Within PET-MAD-S 1.6 (machine-learned potential), In2GaAl3N6 [Cm] is found to have a formation energy from the elements of -0.93 eV/atom.
Within PET-OMat-S (machine-learned potential), MnTiP2 [P-3m1] is found to have a VRH shear modulus G of 83.80 GPa, a Young's modulus (Voigt–Reuss–Hill average) of 205.6 GPa, an elastic tensor component C11 of 183.8 GPa, an elastic tensor component C12 of 60.49 GPa, an elastic tensor component C13 of 104.4 GPa and an elastic tensor component C33 of 268.2 GPa.
Within MACE-MPA-0 (machine-learned potential), Zn4Ga2O7 [P6_3/mmc] (remark: without LO-TO splitting) is found to have a highest Γ-point phonon frequency of 609 cm⁻¹.
Within PET-MAD-S 1.6 (machine-learned potential), PtPdSi [F-43m] (+3% equibiaxial strain in (001)) is found to have an E_strained − E_unstrained of 20.53 meV per atom and a half-trace of the in-plane stress tensor (compression negative) of 7.290 GPa.
Within WC, MnCo2NiAl4 [Cmmm] (Cmmm ordering, 43% unlike pairs) is found to have an electronic density of states near the Fermi level (within about 0.4 eV) of 0.533 states/eV per atom, a near-EF spin polarization of -26.52 % and a highest spin magnetic moment among all atomic sites of 1.345 μB.
Within DFT-PBE, Li2TaVO6 [R-3] (remark: without LO-TO splitting) is found to have a highest Γ-point phonon frequency of 855 cm⁻¹.
Ba2F2ClI [P4mm] ([110] axis strained uniaxially by +0.5%) was studied in DFT (r2SCAN), where its theoretical band-gap energy equals 4.99 eV.
ZrNbCN [R3m] (+2% equibiaxial strain in (0001)) was studied in DFT-PBEsol, where its lattice constant a equals 3.249 angstrom, its unit-cell edge length c equals 15.43 angstrom, its theoretical density equals 7.418 g/cm³, its average nearest-neighbor distance ⟨dNN⟩ equals 2.254 angstrom, its minimum first-shell coordination distance d_min of Zr equals 2.293 angstrom and its largest Zr–ligand distance in the first coordination shell equals 2.309 angstrom.
Within DFT-PBEsol, Ag2LaNdO4 [I-4m2] (keeping the Na2LaNdO4 lattice) is found to have a net magnetization of 0.36 μ_B/atom.
Within DFT-PBEsol, Co2HfGa2 [I4/mmm] (+2% uniaxial strain along [001], other dimensions held) is found to have a theoretical band-gap energy of 0.00 eV.
Within HSEsol, NaAg3Li4S4 [P-43m] (-1% equibiaxial strain in (001)) is found to have a theoretical smallest direct gap of 2.025 eV.
ordered Ge1.5Si1.5N4 [Pm] was studied in DFT-PBEsol, where its reciprocal of the direction-averaged inverse hole effective mass equals 1.216 m₀.